Simulation summary

With r²SCAN, we obtain for Te on O's site in alpha-Al2O3 [R-3c] (net spin 1 μB at charge +1 and 0 μB at charge 0) (remark: such values missed their lab check) a relaxation energy (charge +1, from the geometry of charge 0) of 1.24 eV, a Huang Rhys factor (charge +1, from the geometry of charge 0) of 28, an effective phonon energy (charge +1, along the +1/0 configuration coordinate) of 35 meV, a relaxation energy (charge 0, from the geometry of charge +1) of 1.34 eV, a Huang Rhys factor (charge 0, from the geometry of charge +1) of 31 and an effective phonon energy (charge 0, along the +1/0 configuration coordinate) of 34 meV.

Calculations on Al_Ge in α-quartz GeO2 [P3_121] (total magnetic moment 2 μB for q = +1 and 1 μB for q = 0, metastable configuration at q = +1) with HISS (remark: such values missed their lab check) yield a relaxation energy (charge +1, from the geometry of charge 0) of 1.34 eV and a relaxation energy (charge 0, from the geometry of charge +1) of 1.58 eV.

With r²SCAN, we obtain for Ag_Si in alpha-quartz SiO2 (overall spin moment 0 μB when the defect charge is -1, 1 μB when it is -2) (remark: a lower electronic state was found; such values missed their lab check) a relaxation energy (charge -1, from the geometry of charge -2) of 0.95 eV, a Huang Rhys factor (charge -1, from the geometry of charge -2) of 49, an effective phonon energy (charge -1, along the -1/-2 configuration coordinate) of 13 meV, a relaxation energy (charge -2, from the geometry of charge -1) of 1.38 eV, a Huang Rhys factor (charge -2, from the geometry of charge -1) of 71 and an effective phonon energy (charge -2, along the -1/-2 configuration coordinate) of 15 meV.

With HISS, we obtain for C_Si in β-Si3N4 (overall spin moment 1 μB when the defect charge is -3, 0 μB when it is -4) (remark: one charge is never the lowest (negative U); it has rearranged away from the named sites; the same atoms are lower as another defect; an unsure charge correction; such values missed their lab check) a relaxation energy (charge -3, from the geometry of charge -4) of 2.38 eV, a Huang Rhys factor (charge -3, from the geometry of charge -4) of 50, an effective phonon energy (charge -3, along the -3/-4 configuration coordinate) of 45 meV, a relaxation energy (charge -4, from the geometry of charge -3) of 1.91 eV, a Huang Rhys factor (charge -4, from the geometry of charge -3) of 33 and an effective phonon energy (charge -4, along the -3/-4 configuration coordinate) of 55 meV.

Calculations on a nearest-neighbor V_O–W_Hf pair in baddeleyite-type HfO2 (3-fold Hf-coordinated O site, mean distance 2.08 Å, total magnetic moment 1 μB for q = +3 and 2 μB for q = +2) with HSE06 (remark: the spin is unsure; the pair isn't bound at some charges; such values missed their lab check) yield a relaxation energy (charge +3, from the geometry of charge +2) of 1.06 eV, a Huang Rhys factor (charge +3, from the geometry of charge +2) of 24, an effective phonon energy (charge +3, along the +3/+2 configuration coordinate) of 37 meV, a relaxation energy (charge +2, from the geometry of charge +3) of 1.05 eV, a Huang Rhys factor (charge +2, from the geometry of charge +3) of 24 and an effective phonon energy (charge +2, along the +3/+2 configuration coordinate) of 37 meV.

With DD-r2SCAN, we obtain for a nearest-neighbor V_Ga–S_O pair in β-Ga2O3 (Ga site: 4-fold O coordination, mean distance 1.84 Å, O site: 3-fold Ga coordination, mean distance 1.87 Å, net moment 0 μB (q = +3) and 1 μB (q = +2)) (remark: it has rearranged away from the named sites; the same atoms are lower as another defect; one charge is never the lowest (negative U); such values missed their lab check) a relaxation energy (charge +3, from the geometry of charge +2) of 1.71 eV.

Calculations on a vacancy of Ti in rutile TiO2 [P42/mnm] (net spin 1 μB at charge -1 and 0 μB at charge -2, in a metastable form at charge -2) with HISS (remark: one charge is never the lowest (negative U); depends on the cell's size; such values missed their lab check) yield a relaxation energy (charge -1, from the geometry of charge -2) of 1.78 eV, a Huang Rhys factor (charge -1, from the geometry of charge -2) of 43, an effective phonon energy (charge -1, along the -1/-2 configuration coordinate) of 38 meV, a relaxation energy (charge -2, from the geometry of charge -1) of 1.73 eV, a Huang Rhys factor (charge -2, from the geometry of charge -1) of 34 and an effective phonon energy (charge -2, along the -1/-2 configuration coordinate) of 46 meV.